La₇Pt₃ in P6₃mc, hexagonal was studied in r²SCAN, where its magnetic moment equals 0.00 μB per atom.